a mean-field microkinetic model on optB88-vdW//rev-vdW-DF2 (worse than guessing on published processes) gives AB-type thermal ALD of Rh on Rh(111) (A = [RhCl(CO)2]2, B = CH3CH2OH) (doses: 10 Pa for 2 s then 100 Pa for 10 s, with 5 s purges) (remark: this model missed its lab check; the model has no sink for the precursor's carbon, so any that stays limits growth; no growth of Rh; that may be false, as this functional puts deposition too far uphill) a net Rh gain per ALD cycle at a substrate temperature of 100 °C of 0.00 atoms/nm² and a net Rh gain per ALD cycle at a substrate temperature of 200 °C of 0.012 atoms/nm².